Computed values

cubic InP (space group F-43m, No. 216), complex of a Si substitutional on In and a Mg substitutional on In, charge state 0
functional: r2SCAN meta-GGA
Bader effective charge of an individual In atom at a distance of 4.6 Å from the defect center: 0.82 e
q_Bader(In) averaged over 3 atoms 5.4 Å from the defect center: 0.82 e

an N vacancy with added 2 F near the interface of HfO2 on GaN(0001), 1.5 Å into the GaN from interface 1, the Ga face, (0001), of GaN against HfO2
functional: r2SCAN meta-GGA
remark: one site in one model; the defect moves or rebonds away from this site; includes a wider rearrangement of the stack; not checked against measurements
energy required to remove 2 F as free atoms, with the charge staying at +1: 8.99 eV
dissociation energy into 2 free F atoms, Fermi level at the VBM of GaN: 6.84 eV
E_b relative to 2 isolated F atoms (E_b > 0 if bound), E_F at midgap of GaN: 8.99 eV
binding energy w.r.t. 2 gas-phase F atoms (positive when bound), Fermi level at the conduction band edge of GaN: 8.99 eV

antipolar o-Hf0.5Zr0.5O2 (Pbca) with 6.25% Er cation substitution compensated by 1.56% vacancies on the O sublattice, in-plane lattice fixed to the polar phase's (001) plane at 0% biaxial strain, most stable orientation of this phase, one Hf15Zr15Er2O63 special quasirandom structure
functional: r2SCAN+rVV10
remark: not checked against measurements
shortest edge length of the pseudo-cubic unit cell: 5.054 angstrom
second-longest pseudocubic lattice parameter: 5.079 angstrom
longest pseudocubic lattice constant: 5.261 angstrom

pristine AlN (10-10) facet, C atom (in C12H10Co2O6; bonded to O and Co, and to N of the surface; one of 2 alike) of reacted dicobalt hexacarbonyl tert-butylacetylene (rearranged), surface coverage 0.59 nm⁻²
functional: PBEsol ΔSCF on r2SCAN+rVV10 geometries
remark: not checked against measurements; other products may be lower; less sure, as electrons probably drifted into a level that the hole pulls down
core-level C 1s binding-energy shift (relative to C bonded to O and Co in gaseous CCTBA, a mean over 6 such atoms): -1.20 eV

(001)-oriented anatase TiO2/GeO2 superlattice, alternating layers 2 and 1 cation planes thick, mechanically free
functional: DFT-LDA
remark: not checked against measurements
energy relative to 0.667 anatase TiO2 + 0.333 rutile GeO2: 124.6 meV per formula unit

Bi at a Σ = 5 (001) twist boundary in fcc Cu, areal solute density 1/0.64 nm⁻²
functional: r2SCAN meta-GGA
remark: only its sign was checked against measurements
Rice-Wang embrittlement energy per solute atom, signed negative for embrittlers and positive for cohesion enhancers, solute at its lowest-energy site on either fracture surface: -1.83 eV
Δ(2γ_int), solute at its most stable site on either fracture surface: -0.46 J m⁻²

amorphous In-Ga oxide (In:Ga = 1:2), Ga atom (bonded to 4 O at 1.81 to 1.91 Å) (the lower in coupling of 2 such), defect-free, quenched sample 4
functional: HSE06 on r2SCAN geometries
remark: such values missed their lab check; a learned potential made the glass
⁷¹Ga quadrupole coupling constant (C_Q): -19.0 MHz

gaseous Sn(NEtMe)2, name: bis(ethylmethylamido)tin
functional: G0W0@ωB97X-D3(BJ)//ωB97X-D3(BJ)
remark: not checked against measurements
vertical ionization energy from occupied level 2 (counted from the HOMO, degenerate levels as one): 8.4 eV
vertical ionization energy from occupied level 3 (counted from the HOMO, degenerate levels as one): 8.8 eV
vertical ionization energy from occupied level 4 (counted from the HOMO, degenerate levels as one): 10.8 eV
vertical ionization energy from occupied level 5 (counted from the HOMO, degenerate levels as one): 12.2 eV
vertical ionization energy from occupied level 6 (counted from the HOMO, degenerate levels as one): 12.8 eV
vertical ionization energy from occupied level 7 (counted from the HOMO, degenerate levels as one): 13.0 eV

amorphous InGaZnO_x (In/Ga/Zn molar ratio 1/3/2), O atom (of a hydroxyl; neighbours Ga at 1.95 Å (which has 5 O), Ga at 1.99 Å (5 O); H at 0.974 Å; 0.97 Å from the defect) at interstitial H (charge +1; as a hydroxyl; nearest metals Ga at 2.5 Å, Ga at 2.5 Å, Ga at 3.3 Å, Zn at 3.4 Å and Ga at 3.5 Å), spectrum broadened by 1 eV, photon energies calibrated using the experimental ZnO peak
functional: r2SCAN with half a core hole
remark: not checked against measurements; a learned potential made the glass
O K-edge absorption cross section at the 1st of 2 peaks: 1.28 Mb
absolute height of the 2nd of 2 peaks in the oxygen K-edge absorption spectrum: 0.64 Mb

Cl-terminated α-cristobalite SiO2(101) (4.9 Cl nm⁻²), etch step (*O)SiCl3 + HCl(g) → *OH + SiCl4(g) (HCl breaking the last Si-O back bond; once the site has reacted with 2 HCl), 1.63 nm² surface cell
functional: rev-vdW-DF2//r2SCAN+rVV10
remark: not checked against measurements
reactant adsorption energy (negative if bound): -0.21 eV
E_rxn (non-interacting products minus non-interacting reactants): 0.39 eV
rxn energy (sep. reactants → sep. products, best site found): 0.35 eV
reaction energy from separated reactants to adsorbed products: 0.04 eV
energy required to desorb the volatile reaction product: 0.35 eV

thermal ALD of TiSi2 on Si-terminated C54-TiSi2(111) from Ti(CH3CH(CH3)O)4, then Si2Cl6, then H2, doses: 10 Pa for 2 s then 100 Pa for 10 s then 100 Pa for 10 s, with 5 s purges
functional: a mean-field microkinetic model on r2SCAN+rVV10//rev-vdW-DF2 (worse than guessing on published processes)
remark: this model missed its lab check; the model has no sink for the precursor's carbon, so any that stays limits growth; saturation is unsure, as dense layers rebuild the surface; no growth of TiSi2, with solid SiC favoured; that may be false, as this functional puts deposition too far uphill
net number of Si atoms deposited per unit area per cycle at 400 °C: 0.018 atoms/nm²
net number of Ti atoms deposited per unit area per cycle at 400 °C: 0.00 atoms/nm²

β-Ga2O3 (space group C2/m, No. 12), complex of a Ti substitutional on Ga and a Ge substitutional on Ga, charge +1, spin 1/2, on the Ga site with 4 O at a mean 1.84 Å and the Ga site with 6 O at a mean 2.00 Å, about C1 symmetry, nucleus: Ga with 4 O at 1.82 to 1.88 Å, 3.32 Å from the atom with the most spin
functional: DD-PBE0 on HSE06 geometries
⁶⁹Ga quadrupole coupling constant: 24.5 MHz
integrated spin magnetization in the atom's Voronoi volume: 0.003 electrons

zinc-blende ZnS(110), with one H2S for each top Zn, a third of them split into SH and H, band of the rock of CH3 bonded to Si (mixed with the antisymmetric Si-C stretch of CH3 bonded to Si; the 3rd highest in wavenumber of 3 such; 2 modes per cell) at the reacting site after the step S-H* + SiMe3(NMe2) → S-SiMe3* + HNMe2, 1.2 nm² cell
functional: GGA-PBEsol
remark: the product may have lower forms
intensity-weighted average harmonic wavenumber: 668 cm⁻¹

Ta(110) with 0.8 Cl/nm² on the terrace, etch step *TaO + *Cl → TaOCl(g) (the Ta is an adatom, and takes Cl from the terrace), 1.23 nm² surface cell
functional: rev-vdW-DF2//r2SCAN+rVV10
remark: not checked against measurements
ΔE_rxn before desorption of the products: 0.01 eV

short-circuited Pt(111)/wurtzite Al0.67Sc0.33N(0001)/Pt(111) capacitor, 8 cation planes thick, ordered alloy with zigzag chains of the rarer cation, fcc Pt strained to fit the film, abrupt single-domain model, with Ru in place of the metal of the electrode's first plane at its top interface, polarized toward the top interface, planes counted from the interface that the polarization points away from
functional: r2SCAN+rVV10
remark: not checked against measurements
out-of-plane polar cation–anion displacement δ_z in cation plane 7: 0.52 angstrom
out-of-plane polar cation–anion displacement δ_z in cation plane 8: 0.53 angstrom

amorphous GeSe2 network, one H2 molecule, min.-energy site, 1 cell, d(center–nearest atom) = 3.24 Å in pristine glass, min. contact d(H···Se) = 3.01 Å
functional: r2SCAN on r2SCAN+rVV10 geometries
remark: not checked against measurements; a learned potential made the glass
incorporation energy E_inc (free-gas reference, negative means bound): -0.03 eV

wurtzite GaN (space group P63mc, No. 186), Ir interstitial defect, charge 0, spin 1/2, about Cs symmetry, nucleus: Ir with 3 N at 1.99 to 2.44 Å and 5 Ga at 2.21 to 2.58 Å, part of the defect and with the most spin
functional: DD-PBE0 on HSE06 geometries
integrated spin magnetization in the atom's Voronoi volume: 0.498 electrons

atomic N adsorbed on Ru(0001) precovered with 2.9 tmm per nm², 1.02 nm² cell, tmm: trimethylenemethane
functional: r2SCAN+rVV10//rev-vdW-DF2
remark: the same calculation in rev-vdW-DF2 missed its lab check on clean surfaces
E_form using NH3 gas and H2 gas as references: -0.09 eV
change in adsorbate binding energy from the clean surface (positive = weakened, negative = strengthened): 0.29 eV

wet chemical oxidation of the Si-Si bond in silicon (cluster model Si(SiH3)(OH)2-SiH3) by aqueous HO2⁻, with 4 extra water molecules treated explicitly, 1 mol L⁻¹ etchant, oxidation via a multistep mechanism
functional: ωB97M-V/SMD//B3LYP-D4
remark: this method missed its lab check
free energy of activation ΔG_act (25 °C, max. rise from reactants or any prior minimum): 28.2 kJ/mol
log10 of the reaction rate per bond in 1/s from the Eyring equation at 25 °C with 1 M etchant: 7.8

Si(ads) on the W (100) facet, most favorable site, 1.2 Si atoms nm⁻²
functional: rev-vdW-DF2
lowest of the three Si normal-mode frequencies in a rigid host: 282 cm⁻¹
frequency ν of the second stiffest of the three localized Si modes with the host held fixed: 298 cm⁻¹
Si vibrational frequency (highest of three modes, frozen lattice): 301 cm⁻¹

metathesis reaction YCl3 + SiH2Cl2 → YHCl2 + SiHCl3 in the gas phase
functional: CCSD(T)//ωB97X-D3(BJ)
remark: not checked against measurements; its basis overbinds saddles with such heavy atoms, so the barrier is probably too low
H(TS) − ΣH(isolated starting reactants) at 298 K for step 1 of 2 on the singlet path: 36.8 kJ/mol

the reaction MoH2Cp2* + O* → MoH2(cyclo[CCHCHCHCH])(Cp)* + OH* on Mo(110) precovered with 6.8 O per nm², 1.75 nm² cell
functional: harmonic transition-state theory on r2SCAN+rVV10//rev-vdW-DF2
remark: the same calculation in rev-vdW-DF2 missed its lab check on clean surfaces' barriers; an adsorbate's ring lies on the surface, and has nearly left its metal; may be too fast, as any rise to the separated fragments isn't counted
200 °C forward rate constant per site at unit coverages, log10(k/s⁻¹): -3.5
300 °C forward rate constant per site at unit coverages, log10(k/s⁻¹): -0.6
400 °C forward rate constant per site at unit coverages, log10(k/s⁻¹): 1.5

amorphous In-Ga oxide (In:Ga = 2:1), In atom (bonded to 6 O; 3.83 Å from the defect) at an O vacancy with one H 2.8 Å away (charge -1; as H on metal; the missing O was bonded to 2 In and 2 Ga; the metals nearest to the vacant site are In at 1.8 Å, Ga at 1.9 Å, In at 2.2 Å, Ga at 2.5 Å and Ga at 3.6 Å)
functional: r2SCAN meta-GGA
remark: such values missed their lab check, which had only other elements; a learned potential made the glass; metals trap two of the electrons, and in HSE06 such forms are almost never as stable as charge +1; includes a lasting rearrangement of the glass
indium-115 quadrupolar coupling C_Q: -235 MHz
electric field gradient asymmetry parameter: 0.56

gas-phase dissociative electron attachment e⁻ + Hf(NHMe)(NMe2)3 → Hf(NHMe)(NMe2)2⁻ + NMe2
functional: PBE0-D3(BJ)//ωB97X-D3(BJ)
remark: not checked against measurements
thermochemical threshold at 0 K: 3.80 eV

pre-reaction complex of the gas-phase ligand exchange SiBr2(CH3)2 + Al(CH3)3 → SiBr(CH3)3 + Al(CH3)2Br, spin multiplicity 1
functional: ωB97X-D3(BJ)
d(Al–Br) for the bond formed by the reaction: 2.74 angstrom
bond order (Mayer) of the Al–Br bond formed on going from reactants to products: 0.28

gaseous CuHF, name: fluorohydridocopper
functional: binary-encounter-Bethe (BEB) theory on Hartree-Fock orbitals with an ωB97M-V threshold
remark: not checked against measurements
k_ion (Maxwellian electrons, k_BT = 2 eV): 5.6e-17 m³/s
k_ion (Maxwellian electrons, k_BT = 3 eV): 5.9e-16 m³/s
k_ion (Maxwellian electrons, k_BT = 5 eV): 4.6e-15 m³/s
k_ion (Maxwellian electrons, k_BT = 10 eV): 2.7e-14 m³/s

rutile GeO2, Mo substitutional on Ge, charge 0, spin 1, about D2h symmetry, nucleus: O with 2 Ge at 1.87 Å and 1 Mo at 1.97 Å, 1.97 Å from the atom with the most spin, mean of 2 alike
functional: HSE06 hybrid DFT
¹⁷O isotropic hyperfine coupling constant: 4.84 MHz
electron–nuclear dipolar coupling constant T for ¹⁷O (A∥ = A_iso + 2T): 1.57 MHz
¹⁷O quadrupole coupling constant: 5.02 MHz
asymmetry parameter η: 0.44
integrated spin magnetization in the atom's Voronoi volume: 0.019 electrons
s-orbital spin population in the atom's PAW sphere: -0.001 electrons

a-GaZnO (Ga:Zn = 5:1), O atom (bonded to 3 Ga at 1.83 to 1.91 Å), quenched sample no. 8, free of defects
functional: HSE06 on r2SCAN geometries
remark: such values missed their lab check; a learned potential made the glass
NQCC C_Q for ¹⁷O: 5.66 MHz

substitutional Si on the Nb site in amorphous Ni60Nb40, site-averaged
functional: r2SCAN meta-GGA
remark: a learned potential made the glass
Bader partial charge of silicon: -0.30 e
Si Bader volume: 15.7 Å³
Si magnetic moment: 0 μ_B
distance from Si to its nearest neighbor: 2.43 angstrom

clean (100) face of germanium with p(2×2)-ordered buckled dimers, band of the antisymmetric deformation of CH3 bonded to N (4 modes per cell) at the reacting site after the step SiMe3(NMe2) → SiMe3* + NMe2*, cell area 1.3 nm²
functional: r2SCAN+rVV10
remark: the product may have lower forms
harmonic wave number of the lowest-energy mode in the band: 1451 cm⁻¹
harmonic wavenumber of the highest mode in the band: 1494 cm⁻¹

bixbyite In2O3, complex of an In vacancy defect and a Ga substitutional on In, at In sites with 6 O neighbors (average 2.19 Å) and 6 O neighbors (average 2.19 Å), spin moment 2 μB in the +1 charge state and 1 μB in the 0 charge state
functional: HSE06 hybrid DFT
remark: the same atoms are lower as another defect; the carrier changes its orbital on the way; the host also self-traps holes; such barriers missed their lab check, and real ones can be far lower
Marcus barrier for valence-band hole capture by the 0 charge state: 0.00 eV

ligand-transfer intermediate in the gas-phase reaction Ti(CH3)Cl3 + AlH(CH3)2 → TiHCl3 + Al(CH3)3, singlet state, old and new bonds both present
functional: r2SCAN-D4//ωB97X-D3(BJ)
remark: not checked against measurements
relative enthalpy ΔH at 298 K (isolated reactants taken as zero): -56.7 kJ/mol